Simulation summary

## amorphous Ni78P14W8
DFT-r2SCAN results
remark: a learned potential made the glass; this method failed its lab check
vibrational thermal conductivity at 300 K: 0.85 W/(m K)

## a-Co$_{65}$Nb$_{20}$Fe$_{15}$
DFT-r2SCAN results
remark: a learned potential made the glass; some cells are partly ordered; this method failed its lab check
vibrational thermal conductivity at 300 K: 0.86 W/(m K)

## a-Fe$_{67}$Zr$_{15}$Si$_{12}$Cu$_{6}$
DFT-r2SCAN results
remark: a learned potential made the glass; some cells are partly ordered; this method failed its lab check
vibrational thermal conductivity at 300 K: 0.75 W/(m K)

## non-crystalline Fe$_{56}$B$_{22}$P$_{22}$
DFT-r2SCAN results
remark: a learned potential made the glass; this method failed its lab check
vibrational thermal conductivity at 300 K: 0.71 W/(m K)

## amorphous Co87P13
DFT-r2SCAN results
remark: a learned potential made the glass; this method failed its lab check
vibrational thermal conductivity at 300 K: 0.94 W/(m K)

## a-Co$_{77}$Y$_{23}$
DFT-r2SCAN results
remark: a learned potential made the glass; this method failed its lab check
vibrational thermal conductivity at 300 K: 0.65 W/(m K)

## a-Mo$_{55}$Ni$_{17}$Ti$_{17}$Co$_{11}$
DFT-r2SCAN results
remark: a learned potential made the glass; some cells are partly ordered; this method failed its lab check
vibrational thermal conductivity at 300 K: 0.79 W/(m K)

## a-Fe$_{50}$Co$_{38}$B$_{12}$
DFT-r2SCAN results
remark: a learned potential made the glass; this method failed its lab check
vibrational thermal conductivity at 300 K: 0.97 W/(m K)

## a-Co$_{83}$B$_{12}$Cr$_{5}$
DFT-r2SCAN results
remark: a learned potential made the glass; some cells are partly ordered; this method failed its lab check
vibrational thermal conductivity at 300 K: 0.96 W/(m K)

## amorphous Fe64B29Sc7
DFT-r2SCAN results
remark: a learned potential made the glass; this method failed its lab check
vibrational thermal conductivity at 300 K: 0.83 W/(m K)

## amorphous Co65Cr23Hf12
DFT-r2SCAN results
remark: a learned potential made the glass; this method failed its lab check
vibrational thermal conductivity at 300 K: 0.71 W/(m K)

## a-Fe$_{71}$Hf$_{14}$Co$_{9}$Si$_{6}$
DFT-r2SCAN results
remark: a learned potential made the glass; this method failed its lab check
vibrational thermal conductivity at 300 K: 0.64 W/(m K)